pyrite copper disulfide, Co-on-Cu substitution, 1/8 substitution
functional: PBE
lattice parameter a: 5.786 Å
⟨d$_{NN}$⟩ (dopant site, 6-fold coordination): 2.302 Å
relative change in volume per atom: -1.857 %

Ta$_{3}$B$_{4}$ [Immm], N-on-B substitution (9-fold site), 1/20 substitution
functional: r2SCAN
lattice parameter a: 3.129 Å
lattice parameter b: 3.257 Å
lattice constant c: 14.27 Å
⟨d$_{NN}$⟩ (dopant site, 2-fold coordination): 2.057 Å
relative change in volume per atom: 0.793 %

matlockite-type lanthanum oxychloride, S-on-Cl substitution, 1/16 substitution
functional: r2SCAN
lattice parameter a: 4.116 Å
lattice constant c: 6.973 Å
⟨d$_{NN}$⟩ (dopant site, 18-fold coordination): 3.482 Å
relative change in volume per atom: 0.218 %

Sc$_{3}$In$_{2}$N$_{5}$ [Immm]
functional: PBEsol
lattice parameter a: 3.229 Å
lattice parameter b: 4.552 Å
lattice constant c: 16.00 Å
calculated density: 6.137 g/cm3
mean NN distance: 2.246 Å
average nearest-neighbor distance around In (CN = 6): 2.305 Å

defect chalcopyrite cadmium gallium selenide [I$\bar{4}$]
functional: PBE
lattice parameter a: 5.867 Å
lattice constant c: 10.98 Å
calculated density: 4.988 g/cm3
mean NN distance: 2.488 Å
average nearest-neighbor distance around Ga (CN = 4): 2.455 Å
measured: a = 5.73 Å (thiogallate type (defect chalcopyrite)), density = 5.32 g/cm³ (defect chalcopyrite)

TiMoAg2Al4 [P4/mmm]
functional: PBEsol
lattice parameter a: 4.436 Å
lattice constant c: 6.315 Å

GaAl$_{2}$N$_{2}$As [I$\bar{4}$m2]
functional: LDA
lattice parameter a: 3.375 Å
lattice constant c: 14.57 Å
calculated density: 4.535 g/cm3
mean NN distance: 2.018 Å
minimum interatomic distance: 1.943 Å

sederholmite (nickel(II) selenide)
functional: LDA
lattice parameter a: 3.621 Å
lattice constant c: 5.041 Å
calculated density: 7.987 g/cm3
mean NN distance: 2.441 Å
minimum interatomic distance: 2.441 Å
measured: a = 3.661, c = 5.356 Å (NiAs type, 293 K, X-ray powder diffraction), density = 7.2 g/cm³ (hexagonal, 298 K)

Ag$_{2}$Al$_{3}$, thin (001)-oriented layer, thickness ≈ 10 Å, indices referred to the ordered cell
functional: PBE
lattice parameter a: 3.953 Å
lattice parameter b: 8.736 Å
mean NN distance: 2.677 Å
vertical height h between the lowest and highest atoms: 8.266 Å

Cd$_{4}$SeTe$_{3}$ [P3m1], Sb-on-Te substitution (site 2 of 3), dopant: Sb, 8.33%
functional: PBE
lattice parameter a: 4.592 Å
lattice constant c: 15.18 Å
⟨d$_{NN}$⟩ (dopant site, 4-fold coordination): 2.800 Å
relative change in volume per atom: -0.263 %

Ge$_{4}$S$_{2}$SeTe [Pm]
functional: rev-vdW-DF2
lattice parameter a: 4.277 Å
lattice parameter b: 3.912 Å
lattice constant c: 11.39 Å
calculated density: 4.957 g/cm3
mean NN distance: 2.533 Å
β (conventional cell): 99.62 deg

GeSi$_{3}$C$_{3}$Sn [P3m1]
functional: PBEsol
lattice parameter a: 3.354 Å
lattice constant c: 11.41 Å

InBNP [R3m], S-on-P substitution, dopant: S, 14.3%
functional: PBE
lattice parameter a: 3.397 Å
lattice constant c: 17.12 Å
⟨d$_{NN}$⟩ (dopant site, 3-fold coordination): 2.212 Å
relative change in volume per atom: 1.051 %

rutile-type zirconium dioxide, F-on-O substitution, 6.25% F-doped, under +1% (001) epitaxial strain
functional: PBEsol
lattice parameter a: 4.902 Å
lattice constant c: 3.235 Å
⟨d$_{NN}$⟩ (dopant site, 3-fold coordination): 2.270 Å
relative change in volume per atom: 0.373 %

Ag$_{2}$CuSn [Pmn2$_{1}$]
functional: PBEsol
lattice parameter a: 4.597 Å
lattice parameter b: 4.975 Å
lattice constant c: 5.868 Å
calculated density: 9.848 g/cm3
mean NN distance: 2.804 Å
minimum interatomic distance: 2.795 Å

cobalt disilicide [R$\bar{3}$m], Fe-on-Co substitution, -2.25% biaxial strain in the (111) plane, 1/8 doping
functional: PBEsol
lattice parameter a: 3.672 Å
lattice constant c: 9.419 Å
⟨d$_{NN}$⟩ (dopant site, 8-fold coordination): 2.282 Å
relative change in volume per atom: 0.276 %

HfTiSSe$_{3}$ [P3m1], As-on-Se substitution (site 3 of 3), 1/12 substitution
functional: PBE+D3(BJ)
lattice parameter a: 3.572 Å
lattice constant c: 11.71 Å
⟨d$_{NN}$⟩ (dopant site, 3-fold coordination): 2.555 Å
relative change in volume per atom: -0.912 %

GeO2 [I41/amd]
functional: PBEsol
lattice parameter a: 3.727 Å
lattice constant c: 9.092 Å

Si$_{2}$CGe [P3m1], P-on-Ge substitution, 1/9 substitution
functional: r2SCAN
lattice parameter a: 3.449 Å
lattice constant c: 5.864 Å
⟨d$_{NN}$⟩ (dopant site, 4-fold coordination): 2.246 Å
relative change in volume per atom: -0.637 %

MoW$_{3}$Te$_{8}$ [Pm]
functional: PBE+D3(BJ)
lattice parameter a: 6.285 Å
lattice parameter b: 3.489 Å
lattice constant c: 13.47 Å

NaLi$_{6}$Sc [R$\bar{3}$m], Ga-on-Li substitution (next to 4 Li, 1 Na and 3 Sc), 1/24 substitution
functional: PBEsol
lattice parameter a: 4.949 Å
lattice constant c: 24.71 Å
⟨d$_{NN}$⟩ (dopant site, 8-fold coordination): 2.844 Å
relative change in volume per atom: -1.559 %

tin(IV) sulfide [Fd$\bar{3}$m]
functional: PBE
lattice parameter a: 10.54 Å
calculated density: 4.144 g/cm3
mean NN distance: 2.602 Å
average nearest-neighbor distance around S (CN = 3): 2.602 Å
measured: SnS2 (hexagonal, P-3m1): density = 4.51 g/cm³

alpha-quartz SiO2 [P3121], B substituting for Si, 1 in 9
functional: PBE
lattice parameter a: 4.986 Å
lattice constant c: 5.445 Å
⟨d$_{NN}$⟩ (dopant site, 4-fold coordination): 1.471 Å
relative change in volume per atom: -3.196 %

tantalum disilicide [Fddd]
functional: PBE
lattice parameter a: 4.801 Å
lattice parameter b: 8.535 Å
lattice constant c: 8.661 Å
calculated density: 8.876 g/cm3
mean NN distance: 2.548 Å
minimum interatomic distance: 2.514 Å
measured: TaSi2 (P6222): density = 9.14 g/cm³ (given as specific gravity)

Hf$_{3}$Ti$_{2}$N$_{5}$ [Immm], C-on-N substitution (site 3 of 3), dopant: C, 20%
functional: PBE
lattice parameter a: 3.160 Å
lattice parameter b: 4.472 Å
lattice constant c: 15.75 Å
⟨d$_{NN}$⟩ (dopant site, 6-fold coordination): 2.196 Å
relative change in volume per atom: 1.321 %

CdZnSe2 [P3m1]
functional: r2SCAN
lattice parameter a: 4.156 Å
lattice constant c: 13.77 Å

cinnabar mercuric telluride, As-on-Te substitution, 1/12 substitution
functional: PBEsol
lattice parameter a: 4.494 Å
lattice constant c: 10.04 Å
⟨d$_{NN}$⟩ (dopant site, 4-fold coordination): 2.657 Å
relative change in volume per atom: -1.786 %

Ga$_{4}$Te$_{2}$SeS [P3m1], Sn-on-Ga substitution (site 4 of 4), 1/16 substitution
functional: PBE+D3(BJ)
lattice parameter a: 3.917 Å
lattice constant c: 16.20 Å
⟨d$_{NN}$⟩ (dopant site, 4-fold coordination): 2.761 Å
relative change in volume per atom: 1.181 %

LaSc$_{4}$AlN$_{6}$ [C2/m]
functional: r2SCAN
lattice parameter a: 5.577 Å
lattice parameter b: 9.980 Å
lattice constant c: 5.534 Å
calculated density: 4.860 g/cm3
mean NN distance: 2.157 Å
average nearest-neighbor distance around Al (CN = 2): 1.975 Å

Hf3Zr2Se10 [P-3m1]
functional: r2SCAN+D3(BJ)
lattice parameter a: 3.764 Å
lattice constant c: 30.97 Å

CdZn$_{3}$SSe$_{3}$ [R3m]
functional: LDA
lattice parameter a: 7.910 Å
lattice constant c: 9.729 Å

galena (lead(II) sulfide)
functional: PBEsol
lattice parameter a: 5.902 Å
calculated density: 7.731 g/cm3
mean NN distance: 2.951 Å
minimum interatomic distance: 2.951 Å
measured: a = 5.94 Å (cubic), density = 7.61 g/cm³ (298 K)